Simulation summary

1. cubic gallium(III) arsenide [F-43m], substitutional Mn on the Ga site at a perfect screw dislocation, Burgers vector 1/2⟨110⟩, line along ⟨110⟩, core structure: glide set, reconstructed with a double period, one defect per 16.0 Å of line: DFT (r2SCAN) (remark: not checked against measurements) transition level above the bulk valence band (0/-1, at the core) 0.32 eV, transition level above the bulk valence band (0/-1, in the bulk) 0.11 eV
2. cubic gallium(III) phosphide [F-43m], Ni_Ga at the P core of the perfect 60° dislocation, Burgers vector 1/2⟨110⟩, line along ⟨110⟩, glide plane (111), core structure: glide set, with a 5/7 ring and a single period, one defect per 15.4 Å of line: DFT (r2SCAN) (remark: not checked against measurements) transition level above the bulk valence band (0/-1, in the bulk) 0.47 eV, transition level above the bulk valence band (-1/-2, in the bulk) 1.31 eV